{"compound": "4H-SiC", "space_group": "P63mc", "system": "Ti_i, ground-state structure at each charge state q", "method": "HSE06 hybrid DFT", "remark": "the spin is unsure; not checked against measurements", "ε(+1/0) − E_VBM at ΔV/V = -1.5% (hydrostatic) [eV]": 2.714, "ε(+1/0) − E_VBM at ΔV/V = +1.5% (hydrostatic) [eV]": 2.700, "defect level E(+1/0) − Ev, (001) biaxial strain of -2% [eV]": 2.726, "defect level E(+1/0) − Ev, (001) biaxial strain of +2% [eV]": 2.487, "Fermi level above EV at which the stable charge state changes between +1 and 0, for the lowest-energy defect orientation at -1% strain under uniaxial stress along [100] [eV]": 2.614, "Fermi level above EV at which the stable charge state changes between +1 and 0, for the lowest-energy defect orientation at +1% strain under uniaxial stress along [100] [eV]": 2.589}